{"formula": "intermetallic FePtCoNi5", "sg": "P4/mmm", "xc": "DFT-r2SCAN", "lattice constant a [Å]": 3.570, "unit-cell parameter c [Å]": 7.165, "ρ [g cm⁻³]": 10.97, "mean nearest-neighbour (NN) spacing [Å]": 2.491}